Computed values

| Compound | Method | Remark | Result |
|---|---|---|---|
| vacancy on the Mo sublattice paired with a neighbouring H adatom in free-standing monolayer 2H-MoS<sub>2</sub> | DFT-HSE06 | a lower bound, as the guest's own compounds aren't counted; not checked against measurements | neutral defect formation energy (Mo-rich, H from H<sub>2</sub> gas) 7.31 eV; neutral defect formation energy (S-rich, H from H<sub>2</sub> gas) 4.39 eV |
| O atom adsorbed on the surface of a freestanding 1T-HfS<sub>2</sub> monolayer | DFT-HSE06 | the same atoms are lower as another defect; not checked against measurements | ΔH<sub>f</sub>(q = 0) vs O<sub>2</sub> gas -0.44 eV |